Relaxed structures from a DFT study of interstitial Mn at the 90° Shockley partial in Si (Fd-3m)

They can include metastable forms and reference structures, such as a clean host or a free molecule. Learned potentials proposed many of the starting structures, and made any amorphous part.

The defect in the dipole's cell (MnSi576, charge +1, net moment 4 μB), relaxed in r2SCAN:
577
Lattice="18.8433 -18.9121 -0.0004 21.0148 18.9121 -0.0003 0 0 15.3992" pbc="T T T"
Si 16.458 -12.987 0.049
Si 23.083 -12.991 0.045
Si 18.673 -12.201 0.041
Si 25.256 -12.159 0.037
Si 11.932 -9.846 0.033
Si 14.171 -9.046 0.001
Si 9.706 -5.785 0.048
Si 30.723 5.801 0.043
Si 26.256 9.061 0.001
Si 28.495 9.861 0.033
Si 15.172 12.168 0.034
Si 21.754 12.214 0.041
Si 17.344 13.001 0.043
Si 23.969 13.001 0.049
Si 21.008 -16.151 0.104
Si 16.559 -15.346 0.093
Si 7.475 -6.652 0.053
Si 9.695 -3.369 0.069
Si 31.79 -2.899 0.119
Si 5.068 -2.746 0.11
Si 35.363 2.759 0.105
Si 8.647 2.898 0.129
Si 30.735 3.386 0.063
Si 4.341 3.568 0.103
Si 32.953 6.668 0.05
Si 17.246 15.353 0.098
Si 23.872 15.361 0.094
Si 19.422 16.162 0.102
Si 37.952 -0.392 0.189
Si 2.483 0.404 0.194
Si 35.697 0.405 0.249
Si 4.739 -0.391 0.262
Si 31.373 -0.616 0.5
Si 9.088 0.62 0.534
Si 29.097 -0.662 1.343
Si 11.358 0.629 1.424
Si 15.739 -0.395 1.689
Si 24.677 0.422 1.688
Si 26.37 -5.924 1.846
Si 26.43 -3.584 1.803
Si 13.147 -3.472 1.823
Si 19.899 -3.541 1.826
Si 28.651 -2.921 1.784
Si 15.447 -2.741 1.817
Si 22.137 -2.736 1.815
Si 22.416 -0.388 1.753
Si 18.001 0.397 1.75
Si 18.283 2.745 1.815
Si 24.973 2.761 1.813
Si 11.775 2.911 1.784
Si 27.27 3.486 1.815
Si 13.989 3.597 1.802
Si 20.52 3.554 1.824
Si 14.052 5.935 1.842
Si 15.296 -9.836 1.93
Si 21.947 -9.844 1.918
Si 28.52 -9.795 1.866
Si 17.528 -9.053 1.918
Si 24.143 -9.038 1.907
Si 30.739 -6.784 1.862
Si 17.559 -6.691 1.875
Si 24.164 -6.695 1.865
Si 13.085 -5.853 1.879
Si 19.793 -5.9 1.866
Si 20.628 5.913 1.865
Si 27.345 5.868 1.875
Si 16.258 6.704 1.864
Si 22.861 6.704 1.873
Si 9.685 6.8 1.86
Si 16.282 9.048 1.906
Si 22.897 9.067 1.918
Si 11.903 9.811 1.866
Si 18.477 9.855 1.916
Si 25.128 9.852 1.927
Si 17.697 -16.141 2.025
Si 19.894 -15.348 2.021
Si 13.096 -13.013 1.98
Si 19.787 -12.992 1.972
Si 15.323 -12.206 1.968
Si 21.985 -12.198 1.964
Si 10.816 -9.022 1.959
Si 10.827 -6.618 1.961
Si 32.919 -5.984 1.965
Si 6.319 -5.884 1.983
Si 32.864 -3.653 2.037
Si 6.245 -3.511 2.022
Si 34.993 -2.76 2.033
Si 8.466 -2.647 2.03
Si 31.967 2.663 2.019
Si 5.438 2.769 2.039
Si 34.188 3.529 2.017
Si 7.567 3.661 2.041
Si 7.508 5.993 1.968
Si 29.601 6.633 1.956
Si 29.612 9.038 1.958
Si 18.443 12.209 1.962
Si 25.107 12.223 1.968
Si 20.64 13.005 1.971
Si 20.536 15.36 2.019
Si 22.733 16.154 2.027
Si 1.414 -0.398 2.112
Si 39.021 0.412 2.108
Si 34.637 -0.412 2.196
Si 5.805 0.423 2.212
Si 8.085 -0.31 2.393
Si 32.363 0.33 2.36
Si 28.122 0.25 3.327
Si 12.372 -0.303 3.418
Si 25.764 -0.408 3.569
Si 14.666 0.406 3.589
Si 29.654 -3.738 3.745
Si 16.548 -3.54 3.748
Si 23.201 -3.534 3.742
Si 18.81 -2.752 3.745
Si 25.427 -2.748 3.732
Si 12.024 -2.645 3.74
Si 19.072 -0.401 3.682
Si 21.326 0.415 3.67
Si 14.996 2.749 3.718
Si 28.412 2.651 3.719
Si 21.604 2.764 3.748
Si 17.218 3.541 3.742
Si 23.868 3.553 3.739
Si 10.773 3.759 3.735
Si 18.639 -9.841 3.848
Si 25.227 -9.823 3.837
Si 20.854 -9.049 3.838
Si 27.423 -9.046 3.793
Si 14.197 -6.666 3.808
Si 20.884 -6.691 3.796
Si 27.426 -6.724 3.776
Si 29.645 -6.046 3.777
Si 16.452 -5.902 3.795
Si 23.1 -5.89 3.786
Si 17.322 5.897 3.784
Si 23.966 5.917 3.796
Si 10.779 6.064 3.773
Si 12.998 6.74 3.771
Si 19.536 6.702 3.794
Si 26.218 6.686 3.793
Si 13.002 9.06 3.791
Si 19.57 9.06 3.836
Si 26.255 9.068 3.849
Si 15.199 9.834 3.835
Si 21.785 9.853 3.847
Si 16.559 -15.346 3.942
Si 16.458 -12.987 3.899
Si 23.084 -12.991 3.895
Si 18.673 -12.201 3.891
Si 25.256 -12.157 3.887
Si 11.931 -9.847 3.883
Si 14.17 -9.048 3.85
Si 7.475 -6.651 3.903
Si 9.706 -5.785 3.898
Si 9.695 -3.369 3.919
Si 30.744 3.377 3.918
Si 30.722 5.797 3.891
Si 32.954 6.665 3.9
Si 28.496 9.862 3.881
Si 15.171 12.168 3.885
Si 21.754 12.214 3.89
Si 17.344 13.002 3.893
Si 23.969 13.001 3.899
Si 17.247 15.354 3.949
Si 23.871 15.361 3.944
Si 21.008 -16.151 3.954
Si 31.782 -2.879 3.969
Si 5.067 -2.747 3.96
Si 37.953 -0.391 4.038
Si 2.482 0.404 4.045
Si 35.363 2.76 3.955
Si 8.646 2.898 3.979
Si 4.341 3.569 3.953
Si 19.422 16.163 3.951
Si 4.739 -0.391 4.113
Si 35.698 0.405 4.099
Si 31.352 -0.591 4.339
Si 9.089 0.62 4.383
Si 29.116 -0.595 5.301
Si 11.359 0.629 5.273
Mn 27.033 1.06 5.388
Si 15.74 -0.396 5.539
Si 28.656 -2.877 5.645
Si 22.362 -0.407 5.595
Si 18.002 0.397 5.601
Si 24.622 0.377 5.586
Si 11.775 2.911 5.633
Si 28.521 -9.797 5.714
Si 30.74 -6.789 5.709
Si 17.556 -6.693 5.725
Si 24.167 -6.69 5.718
Si 13.086 -5.852 5.729
Si 19.79 -5.906 5.716
Si 26.374 -5.919 5.698
Si 26.444 -3.577 5.665
Si 13.147 -3.472 5.673
Si 19.889 -3.547 5.675
Si 22.13 -2.757 5.667
Si 15.448 -2.741 5.668
Si 18.282 2.745 5.663
Si 24.959 2.767 5.669
Si 13.99 3.597 5.651
Si 20.518 3.554 5.676
Si 27.301 3.552 5.697
Si 14.053 5.935 5.691
Si 20.627 5.913 5.715
Si 27.342 5.927 5.725
Si 16.258 6.704 5.714
Si 22.86 6.704 5.726
Si 9.686 6.799 5.71
Si 11.904 9.807 5.714
Si 13.094 -13.015 5.832
Si 19.788 -12.992 5.822
Si 15.321 -12.208 5.818
Si 21.985 -12.197 5.814
Si 15.294 -9.838 5.78
Si 21.948 -9.842 5.768
Si 17.526 -9.056 5.768
Si 10.819 -9.021 5.809
Si 24.145 -9.035 5.758
Si 10.828 -6.616 5.811
Si 32.918 -5.98 5.812
Si 6.319 -5.884 5.833
Si 7.508 5.992 5.818
Si 29.616 6.638 5.808
Si 16.281 9.048 5.755
Si 29.613 9.044 5.808
Si 22.897 9.068 5.768
Si 18.477 9.855 5.766
Si 25.128 9.851 5.779
Si 18.442 12.209 5.811
Si 25.107 12.222 5.818
Si 20.639 13.005 5.821
Si 17.696 -16.141 5.875
Si 19.894 -15.348 5.87
Si 32.862 -3.647 5.881
Si 6.245 -3.512 5.872
Si 34.992 -2.758 5.882
Si 8.466 -2.647 5.88
Si 31.967 2.656 5.878
Si 5.438 2.769 5.888
Si 34.186 3.525 5.868
Si 7.567 3.661 5.891
Si 20.536 15.36 5.869
Si 22.732 16.153 5.877
Si 1.411 -0.399 5.964
Si 34.632 -0.41 6.044
Si 39.018 0.411 5.96
Si 5.806 0.423 6.061
Si 8.085 -0.31 6.243
Si 32.351 0.319 6.211
Si 12.372 -0.303 7.268
Si 28.03 0.293 7.386
Si 14.666 0.406 7.439
Si 19.074 -0.402 7.532
Si 25.698 -0.411 7.518
Si 21.33 0.411 7.543
Si 27.422 -9.051 7.642
Si 20.88 -6.694 7.647
Si 27.426 -6.731 7.625
Si 29.645 -6.057 7.622
Si 16.452 -5.902 7.645
Si 23.094 -5.893 7.638
Si 29.658 -3.752 7.585
Si 16.548 -3.54 7.599
Si 23.193 -3.538 7.602
Si 18.81 -2.753 7.598
Si 25.413 -2.754 7.579
Si 12.024 -2.645 7.59
Si 14.996 2.749 7.567
Si 28.409 2.673 7.623
Si 21.603 2.761 7.596
Si 17.218 3.54 7.592
Si 23.866 3.547 7.617
Si 10.773 3.758 7.584
Si 17.323 5.897 7.633
Si 23.967 5.912 7.644
Si 10.779 6.063 7.622
Si 12.998 6.74 7.62
Si 19.536 6.702 7.645
Si 13.002 9.059 7.64
Si 16.457 -12.989 7.749
Si 23.083 -12.991 7.745
Si 18.672 -12.202 7.741
Si 25.255 -12.159 7.737
Si 11.931 -9.846 7.734
Si 18.637 -9.843 7.698
Si 25.226 -9.825 7.687
Si 20.852 -9.051 7.688
Si 14.171 -9.047 7.7
Si 14.197 -6.666 7.659
Si 9.706 -5.785 7.748
Si 26.218 6.684 7.671
Si 19.57 9.06 7.686
Si 26.255 9.066 7.7
Si 15.198 9.836 7.684
Si 21.785 9.854 7.697
Si 28.496 9.861 7.734
Si 15.17 12.17 7.732
Si 21.754 12.213 7.74
Si 17.343 13.002 7.742
Si 23.969 13.001 7.749
Si 21.008 -16.151 7.804
Si 16.558 -15.348 7.792
Si 7.475 -6.652 7.753
Si 9.695 -3.369 7.769
Si 31.783 -2.89 7.821
Si 5.068 -2.747 7.81
Si 35.362 2.758 7.806
Si 8.647 2.898 7.828
Si 30.745 3.385 7.767
Si 4.34 3.568 7.803
Si 30.723 5.801 7.75
Si 32.954 6.667 7.751
Si 17.245 15.354 7.798
Si 23.871 15.36 7.794
Si 19.421 16.162 7.802
Si 37.947 -0.393 7.891
Si 2.482 0.404 7.895
Si 4.739 -0.391 7.962
Si 35.689 0.402 7.953
Si 31.344 -0.609 8.195
Si 9.09 0.619 8.233
Si 11.359 0.629 9.123
Si 29.1 -0.645 9.176
Si 15.741 -0.396 9.388
Si 24.631 0.423 9.432
Si 26.368 -5.93 9.546
Si 26.427 -3.592 9.511
Si 13.147 -3.472 9.523
Si 19.895 -3.543 9.529
Si 28.647 -2.925 9.489
Si 15.447 -2.741 9.518
Si 22.129 -2.737 9.522
Si 22.387 -0.387 9.47
Si 18.003 0.396 9.453
Si 18.283 2.745 9.513
Si 24.966 2.759 9.536
Si 11.775 2.911 9.483
Si 27.262 3.495 9.54
Si 13.99 3.596 9.5
Si 20.518 3.552 9.527
Si 14.053 5.934 9.541
Si 15.294 -9.837 9.63
Si 21.946 -9.845 9.618
Si 28.521 -9.798 9.564
Si 17.526 -9.055 9.618
Si 24.142 -9.04 9.607
Si 30.741 -6.79 9.559
Si 17.557 -6.692 9.576
Si 24.162 -6.697 9.567
Si 13.085 -5.853 9.579
Si 19.79 -5.902 9.567
Si 20.628 5.911 9.565
Si 27.339 5.873 9.587
Si 16.258 6.704 9.563
Si 22.861 6.702 9.576
Si 9.686 6.798 9.559
Si 16.281 9.048 9.603
Si 22.898 9.066 9.616
Si 11.904 9.806 9.563
Si 18.477 9.855 9.616
Si 25.128 9.851 9.632
Si 17.696 -16.142 9.725
Si 19.893 -15.349 9.72
Si 13.094 -13.015 9.682
Si 19.786 -12.993 9.672
Si 15.321 -12.208 9.668
Si 21.984 -12.199 9.664
Si 10.816 -9.022 9.66
Si 10.827 -6.618 9.661
Si 32.918 -5.983 9.664
Si 6.319 -5.884 9.683
Si 32.862 -3.651 9.735
Si 6.245 -3.512 9.722
Si 34.991 -2.76 9.733
Si 8.466 -2.647 9.73
Si 31.965 2.657 9.729
Si 5.438 2.769 9.738
Si 34.186 3.525 9.718
Si 7.567 3.661 9.741
Si 7.507 5.992 9.668
Si 29.599 6.634 9.662
Si 29.611 9.038 9.66
Si 18.442 12.209 9.661
Si 25.107 12.222 9.668
Si 20.64 13.004 9.67
Si 20.536 15.36 9.718
Si 22.733 16.153 9.726
Si 1.412 -0.399 9.812
Si 39.019 0.411 9.809
Si 34.622 -0.414 9.9
Si 5.806 0.422 9.911
Si 8.086 -0.31 10.092
Si 32.339 0.317 10.069
Si 12.373 -0.303 11.118
Si 28.032 0.318 11.129
Si 25.741 -0.398 11.303
Si 14.667 0.406 11.29
Si 29.656 -3.757 11.441
Si 16.548 -3.539 11.45
Si 23.199 -3.533 11.447
Si 18.808 -2.751 11.449
Si 25.42 -2.741 11.425
Si 12.024 -2.645 11.44
Si 19.068 -0.4 11.389
Si 21.317 0.413 11.396
Si 14.996 2.75 11.417
Si 28.402 2.657 11.444
Si 17.218 3.54 11.442
Si 10.773 3.758 11.434
Si 18.638 -9.842 11.548
Si 25.225 -9.826 11.537
Si 27.422 -9.052 11.492
Si 20.853 -9.05 11.538
Si 14.197 -6.666 11.509
Si 20.882 -6.691 11.497
Si 27.425 -6.732 11.475
Si 29.646 -6.061 11.474
Si 16.451 -5.902 11.495
Si 23.097 -5.889 11.487
Si 21.601 2.762 11.451
Si 23.86 3.558 11.46
Si 17.323 5.897 11.483
Si 23.967 5.918 11.498
Si 10.779 6.063 11.473
Si 12.998 6.739 11.47
Si 19.537 6.701 11.495
Si 26.221 6.684 11.513
Si 13.003 9.058 11.49
Si 19.571 9.059 11.535
Si 15.199 9.833 11.534
Si 21.785 9.853 11.547
Si 16.558 -15.347 11.642
Si 16.457 -12.988 11.599
Si 23.083 -12.992 11.595
Si 18.673 -12.201 11.591
Si 25.255 -12.159 11.587
Si 11.931 -9.846 11.583
Si 14.17 -9.047 11.55
Si 7.475 -6.652 11.603
Si 9.706 -5.785 11.598
Si 9.695 -3.369 11.619
Si 30.732 3.383 11.615
Si 30.721 5.799 11.597
Si 32.952 6.667 11.601
Si 26.255 9.064 11.552
Si 28.495 9.862 11.584
Si 15.172 12.166 11.582
Si 21.754 12.213 11.589
Si 17.344 13.001 11.592
Si 23.969 13 11.599
Si 17.247 15.353 11.648
Si 23.871 15.36 11.644
Si 21.008 -16.151 11.653
Si 31.78 -2.89 11.672
Si 5.067 -2.747 11.66
Si 37.949 -0.393 11.739
Si 2.482 0.404 11.744
Si 35.362 2.759 11.656
Si 8.647 2.898 11.678
Si 4.34 3.568 11.653
Si 19.422 16.162 11.651
Si 4.739 -0.391 11.812
Si 35.692 0.403 11.799
Si 31.336 -0.611 12.064
Si 9.09 0.62 12.083
Si 29.068 -0.622 12.967
Si 11.359 0.629 12.973
Si 15.739 -0.395 13.242
Si 24.668 0.409 13.249
Si 28.648 -2.902 13.334
Si 22.408 -0.387 13.304
Si 17.998 0.397 13.307
Si 11.776 2.911 13.333
Si 28.52 -9.798 13.415
Si 30.742 -6.793 13.409
Si 17.558 -6.691 13.425
Si 24.164 -6.695 13.416
Si 13.085 -5.853 13.429
Si 19.791 -5.901 13.416
Si 26.369 -5.925 13.394
Si 26.433 -3.586 13.355
Si 13.147 -3.472 13.374
Si 19.897 -3.542 13.376
Si 15.447 -2.741 13.368
Si 22.132 -2.736 13.366
Si 18.281 2.746 13.365
Si 24.972 2.753 13.37
Si 27.272 3.488 13.373
Si 13.99 3.597 13.351
Si 20.516 3.554 13.378
Si 14.052 5.935 13.391
Si 20.628 5.913 13.416
Si 27.34 5.868 13.428
Si 16.258 6.704 13.413
Si 22.859 6.707 13.426
Si 9.686 6.798 13.41
Si 11.905 9.804 13.414
Si 13.095 -13.014 13.531
Si 19.787 -12.993 13.521
Si 15.321 -12.207 13.518
Si 21.985 -12.198 13.513
Si 15.295 -9.837 13.479
Si 21.947 -9.844 13.467
Si 17.527 -9.054 13.468
Si 10.816 -9.022 13.509
Si 24.143 -9.038 13.457
Si 10.827 -6.618 13.511
Si 32.921 -5.987 13.512
Si 6.319 -5.884 13.533
Si 7.507 5.992 13.518
Si 29.598 6.634 13.508
Si 16.282 9.047 13.455
Si 29.611 9.038 13.509
Si 22.897 9.069 13.468
Si 18.477 9.854 13.466
Si 25.129 9.851 13.481
Si 18.443 12.208 13.511
Si 25.107 12.222 13.519
Si 20.64 13.004 13.52
Si 17.697 -16.141 13.575
Si 19.894 -15.348 13.57
Si 32.866 -3.657 13.58
Si 6.245 -3.512 13.572
Si 34.993 -2.76 13.582
Si 8.466 -2.647 13.58
Si 31.965 2.662 13.573
Si 5.438 2.769 13.588
Si 34.186 3.527 13.567
Si 7.567 3.66 13.591
Si 20.536 15.359 13.569
Si 22.733 16.153 13.576
Si 1.412 -0.399 13.662
Si 34.631 -0.413 13.747
Si 39.019 0.411 13.657
Si 5.806 0.422 13.761
Si 8.086 -0.31 13.942
Si 32.354 0.325 13.913
Si 28.04 0.325 14.948
Si 12.37 -0.303 14.968
Si 25.751 -0.397 15.144
Si 14.663 0.407 15.14
Si 19.08 -0.4 15.235
Si 21.337 0.411 15.235
Si 27.422 -9.049 15.342
Si 20.884 -6.69 15.345
Si 27.425 -6.728 15.323
Si 29.647 -6.059 15.321
Si 16.452 -5.901 15.345
Si 23.098 -5.888 15.335
Si 29.66 -3.755 15.279
Si 16.55 -3.539 15.299
Si 23.201 -3.531 15.293
Si 18.812 -2.75 15.297
Si 25.422 -2.739 15.27
Si 12.023 -2.645 15.29
Si 14.995 2.75 15.268
Si 28.407 2.661 15.286
Si 21.606 2.762 15.296
Si 17.217 3.541 15.293
Si 23.865 3.556 15.295
Si 10.773 3.759 15.284
Si 17.322 5.897 15.334
Si 23.97 5.917 15.344
Si 10.779 6.064 15.323
Si 12.998 6.74 15.321
Si 19.536 6.702 15.345
Si 13.002 9.061 15.343
Si 18.639 -9.841 15.397
Si 25.226 -9.825 15.386
Si 20.854 -9.049 15.387
Si 14.198 -6.666 15.358
Si 26.225 6.679 15.356
Si 19.57 9.06 15.386
Si 15.199 9.834 15.385
Si 21.785 9.854 15.397
